| Formula | Space group | Theory | Result |
|---|---|---|---|
| BaIr$_4$As$_{12}$ | Im$\bar{3}$ | DFT-r2SCAN | real part of the relative permittivity at 633 nm 16; ε$_2$ at 633 nm 4.8 |
| KTlB$_2$Br$_8$ | R$\bar{3}$ | DFT-HSE06 | calculated energy band gap 5.58 eV |
| K$_2$Hf$_2$S$_5$ | C2/c | r2SCAN+rVV10 | average volume per atom 25.8 A^3/atom |
| ZnCoIrO6 | P-31c | r2SCAN+U | modulus of rigidity (G) 67.9 GPa; tensile modulus 178 GPa; lateral contraction ratio ν 0.31; density 7.50 g/cm^3; bulk modulus (K) 149 GPa; A$_U$ 0.69 |
| Tl$_2$Ag$_5$F$_{12}$ | P$\bar{1}$ | DFT-r2SCAN | electron effective mass 0.60 m_e |
| RbNa$_2$PbF$_8$ | P2/m | r2SCAN shifted to the HSE06 gap | real part of the refractive index at 589 nm with the electric field 12° off the a axis 1.40; RI at 589 nm (along b) 1.42; principal refractive index at 589 nm (axis inclined 12° to c) 1.53 |
| WBr2Cl2 | C2/m, No. 12 | r2SCAN+U+rVV10 | conduction-band effective mass along a 1.8 m_e; effective electron mass in the b direction 3.6 m_e |
| AuSCl$_3$ | C2/c | r2SCAN+rVV10 | average volume per atom 29.2 A^3/atom |
| barium monogermanide | I4$_1$/amd | DFT-r2SCAN | reflectivity at 450 nm 47 %; reflectivity at 550 nm 39 %; reflectivity at 633 nm 42 %; reflectivity at 650 nm 43 % |
| Hf$_2$CuIn | P4/mmm | DFT-r2SCAN | Hf 5d orbital occupancy per atom 3.2; occupied Hf 5d band center relative to the Fermi level -2.02 eV; Cu 3d orbital occupancy per atom 9.6; occupied Cu 3d band center relative to the Fermi level -3.57 eV; In 5s orbital occupancy per atom 1.0; occupied In 5s band center relative to the Fermi level -6.42 eV |
| LaYGa4 | P6/mmm | DFT-r2SCAN | modulus of rigidity (G) 60.5 GPa; tensile modulus 144 GPa; lateral contraction ratio ν 0.19; density 6.28 g/cm^3; bulk modulus (K) 75.8 GPa; A$_U$ 0.12 |
| Pa$_3$NpN$_7$ | Cmcm | DFT-r2SCAN | average Bader charge of Pa 2.63 e; average Bader charge of Np 2.36 e; average Bader charge of N -1.46 e |
| VCu$_2$Zn$_3$ | P4/mmm | DFT-r2SCAN | calculated energy band gap 0.00 eV |
| Y$_3$CuGa$_3$Si$_2$ | P$\bar{6}$2m | DFT-r2SCAN | electric field gradient V$_{zz}$ at Y 3.23 ×10²¹ V/m²; asymmetry parameter η of the Y EFG tensor 0.57; electric field gradient V$_{zz}$ at Cu -2.00 ×10²¹ V/m²; asymmetry parameter η of the Cu EFG tensor 0.00; unsigned quadrupole coupling constant (QCC) of Cu 10.6 MHz; highest nuclear quadrupole resonance frequency of copper 5.32 MHz |
| MgV$_2$Te$_2$O$_{10}$ | P$\bar{1}$ | DFT-r2SCAN | average Bader charge of Mg 1.78 e; average Bader charge of V 2.33 e; average Bader charge of Te 2.47 e; average Bader charge of O -1.14 e |
| MnFe14Zn | Cmmm | DFT-r2SCAN | magnetic moment at the Mn site 3.30 μ_B; magnetic moment at the Zn site -0.10 μ_B |
| CuMnS2 | P-4m2 | DFT-r2SCAN | Cu 3d orbital occupancy per atom 9.6; occupied Cu 3d band center relative to the Fermi level -2.37 eV; Mn 3d orbital occupancy per atom 5.3; occupied Mn 3d band center relative to the Fermi level -3.09 eV; S 3p orbital occupancy per atom 4.9; occupied S 3p band center relative to the Fermi level -3.61 eV |
| KCrSe$_2$ | R3m | DFT-r2SCAN | electron effective mass 0.52 m_e |
| La$_8$Ge$_3$AsTe$_4$ | R$\bar{3}$m | r2SCAN+rVV10 | La 5d partial density of states at the Fermi level per eV per La atom 0.30; La 4f partial density of states at the Fermi level per eV per La atom 0.032; Ge 4s partial density of states at the Fermi level per eV per Ge atom 0.001; Ge 4p partial density of states at the Fermi level per eV per Ge atom 0.090; As 4s partial density of states at the Fermi level per eV per As atom 0.001; As 4p partial density of states at the Fermi level per eV per As atom 0.033 |
| C$_7$H$_7$NO$_3$S | P$\bar{1}$ | r2SCAN+rVV10 | unsigned quadrupole coupling constant (QCC) of S 31.4 MHz; highest nuclear quadrupole resonance frequency of sulfur 15.9 MHz |
| Ti$_2$Ta$_4$C$_3$Sb$_3$ | C2/c | DFT-r2SCAN | nearest-neighbour Ta–C distance 2.19 Å; nearest-neighbour Ti–C distance 2.19 Å; nearest-neighbour Ti–Sb distance 2.84 Å |
| Na$_3$Li$_3$CdCl$_8$ | R$\bar{3}$m | DFT-r2SCAN | average Bader charge of Na 0.88 e; average Bader charge of Li 0.92 e; average Bader charge of Cd 1.20 e; average Bader charge of Cl -0.82 e |
| vivianite (Fe$_3$(PO$_4$)$_2$·8H$_2$O) | - | r2SCAN+U+rVV10 | C$_{46}$ -0.7 GPa |
| Nd$_2$OsO$_5$ | I4/m | DFT-r2SCAN | net non-4f magnetic moment 0.00 μB per formula unit |